Simulation summary

Compound	Space group	Method	Remark	Formation energy referenced to the I4mm phases of Cs2Tl2BrCl5 and Rb2Tl2BrCl5 [meV atom⁻¹]
Br1 Cl5 Cs1 Rb1 Tl2	No. 44	PW91	doubtful: it includes the strain energy of another functional's geometry	-0.018